Calculated properties

We ran r2SCAN on a complex of Hf substituting for Al and B substituting for Al (HfAl–BAl) in wurtzite aluminium nitride (charge +1) (remark: such values missed their lab check) and found that its initial-state N 1s binding-energy shift from the perfect crystal (one atom 1.0 Å from the defect's centre) is 0.99 eV, its initial-state N 1s binding-energy shift from the perfect crystal (one atom 2.2 Å from the defect's centre) is 0.90 eV, its initial-state N 1s binding-energy shift from the perfect crystal (one atom 2.3 Å from the defect's centre) is 0.78 eV, its initial-state N 1s binding-energy shift from the perfect crystal (one atom 2.6 Å from the defect's centre, the lower in value of 2 sorts there) is 0.76 eV, its initial-state N 1s binding-energy shift from the perfect crystal (one atom 2.6 Å from the defect's centre, the higher in value of 2 sorts there) is 0.90 eV and its initial-state N 1s binding-energy shift from the perfect crystal (one atom 3.0 Å from the defect's centre) is 0.76 eV.
When a complex of Ti substituting for Si and Mg substituting for Si (TiSi–MgSi) in beta-trisilicon tetranitride (charge -2) is calculated with r2SCAN (remark: such values missed their lab check), the initial-state N 1s binding-energy shift from the perfect crystal (one atom 1.0 Å from the defect's centre) is -2.19 eV, the initial-state N 1s binding-energy shift from the perfect crystal (one atom 2.2 Å from the defect's centre) is -1.56 eV, the initial-state N 1s binding-energy shift from the perfect crystal (one atom 2.4 Å from the defect's centre) is -2.69 eV, the initial-state Si 2p binding-energy shift from the perfect crystal (one atom 2.6 Å from the defect's centre) is -1.69 eV, the initial-state Si 2p binding-energy shift from the perfect crystal (one atom 2.7 Å from the defect's centre) is -1.34 eV and the initial-state N 1s binding-energy shift from the perfect crystal (one atom 2.7 Å from the defect's centre) is -1.26 eV.
When Pb on Ga's site in wurtzite GaN [P63mc] (charge -1) is calculated with r2SCAN (remark: such values missed their lab check), the initial-state N 1s binding-energy shift from the perfect crystal (mean over 3 atoms 2.3 Å from the defect's centre) is -1.12 eV, the initial-state N 1s binding-energy shift from the perfect crystal (one atom 2.4 Å from the defect's centre) is -1.33 eV, the initial-state N 1s binding-energy shift from the perfect crystal (one atom 3.3 Å from the defect's centre) is -0.18 eV and the initial-state N 1s binding-energy shift from the perfect crystal (mean over 3 atoms 4.9 Å from the defect's centre) is -0.52 eV.